DFT results

PBEsol+DMFT predicts that monoclinic NbCrB₂ (niobium chromium boride) (space group Pm) has a theoretical bandgap of 0.00 eV.

DFT (LDA) predicts that O_{F} in a sheet of titanium monofluoride (1 out of 18) (remark: doubtful) has a WF of 4.93 eV.

r2SCAN+SOC predicts that Zr_{Ti} in tetragonal Ti-Ir-Co compound TiIrCo₂ (space group P4/mmm) (1 out of 8) has an energy of substitution of 0.52 eV.

hybrid DFT (HSE06) predicts that the (010) facet of monoclinic AgCuO₂ (silver copper oxide) (space group P2₁/c) (t_film = 6.5 Å) has a theoretical bandgap of 0.48 eV.

DFT (PBEsol) predicts that the (010) facet of monoclinic Ta-W-Mo compound Ta₃WMo (space group C2/m) (t_film = 4.5 Å) has a density of states within about 0.2 eV of the Fermi energy of 1.272 states/eV per atom.

MACE-MPA-0+D3(BJ) (machine-learned potential) predicts that rhombohedral ZnS₂C₂O₆F₆ (space group R-3) has an atomic volume of 13.6 A^3/atom.

hybrid DFT (HSE06) predicts that Al_{Hg} in orthorhombic CdHgSTe (space group I2₁2₁2₁) (1 out of 8) has a theoretical widest band gap in the vicinity of the Fermi level of 0.649 eV and a theoretical E_gap (HOMO-LUMO) of 0.000 eV.

DFT (PBEsol) gives the (001) facet of orthorhombic Au₈In₂Ge (gold indium germanide) (space group Immm) (t_film = 5.9 Å) a surface energy per unit area of 0.97 J/m².

DFT (PBEsol) gives Au_{Ir} (14-fold site) in rhombohedral Zr-Ir compound Zr₃Ir₄ (space group R-3) (1 out of 16) a density of states within about 0.4 eV of the Fermi energy of 0.581 states/eV per atom.

WC predicts that V_{N}× (next to 2 Al and 2 B) in tetragonal AlBN₂ (space group P-4m2) (supercell of 32 atoms) (remark: doubtful) has a net spin magnetic moment per cell of 0.500 μB and a highest spin magnetic moment among all atomic sites of 0.152 μB.

PET-OMat-S (machine-learned potential) gives the (100) surface of Rb2PBr5 (space group I4mm) (7.7 Å film) a surface energy per unit area of 0.05 J/m².

DFT (LDA) predicts that the (110) facet of tetragonal Ti-Co-Ga compound Ti₂CoGa (space group P4/mmm) (t_film = 3.9 Å) has a theoretical bandgap of 0.00 eV.

DFT (r2SCAN) gives Sn substituting for Si in ilmenite-type ZnSiO3 (space group R-3) (12.5% Sn) a theoretical widest band gap in the vicinity of the Fermi level of 4.122 eV and a theoretical E_gap (HOMO-LUMO) of 4.122 eV.

optPBE-vdW predicts that Cd_{Ga} in tetragonal Zn-Ga compound Zn₂Ga (space group I4/mmm) (1 out of 9) (remark: doubtful: it includes the strain energy of another functional's geometry) has an energy of substitution of 0.09 eV.

optB86b-vdW predicts that a (110) film of Co2GaAl (about 8 Å thick) has a theoretical bandgap of 0.00 eV.

hybrid DFT (HSE06) predicts that the (001) facet of rock-salt thorium mononitride (t_film = 7.7 Å) has a density of states within about 0.2 eV of the Fermi energy of 0.286 states/eV per atom.

DFT (PBEsol) gives orthorhombic Mn-Fe-Ni compound MnFe₂Ni₉ (space group Cmmm) a density of states within about 0.4 eV of the Fermi energy of 0.835 states/eV per atom, a spin polarization near E_F of -33.47 % and a highest spin magnetic moment among all atomic sites of 3.231 μB.

DFT (PBEsol) gives Al_{Sn} in trigonal Pd₂AuSnSb (palladium gold tin antimonide) (space group P3m1) (1 out of 6) a density of states within about 0.4 eV of the Fermi energy of 0.382 states/eV per atom.

PBEsol+SOC predicts that Ge substituting for Re in ReSTe (space group F-43m) (1 in 16) (remark: doubtful) has a net spin magnetic moment per cell of 0.075 μB and a highest spin magnetic moment among all atomic sites of 0.015 μB.

DFT (PBEsol) predicts that Sᵢ× in tetragonal CoNi₅S₈ (cobalt nickel sulfide) (space group I-4m2) (supercell of 28 atoms) has a density of states within about 0.4 eV of the Fermi energy of 0.562 states/eV per atom.

DFT (PBEsol) predicts that the (110) facet of cubic Ti-Rh-Co-Zn compound TiRhCoZn (space group F-43m) (t_film = 6.2 Å) has a surface energy per unit area of 2.31 J/m².

r2SCAN+D3(BJ) predicts that a sheet of InRhF6 (space group C2/m) (1 layer) has an E_vac − E_VBM of 7.62 eV.

HISS predicts that hexagonal Nb-Au compound NbAu₂ (space group P6/mmm) has a theoretical bandgap of 0.00 eV.

DFT (PBEsol) predicts that a (100) film of Sc-Rh-Pt-In compound ScRhPtIn (≈11 Å thick, In → Ga substitution at the outermost In sites) has a WF of 4.01 eV.